Computed values

We ran DFT (PBEsol) on CuAl2AsSe2 (space group I-4m2) (remark: without LO-TO splitting) and found that its top zone-centre optical mode is 396 cm^-1.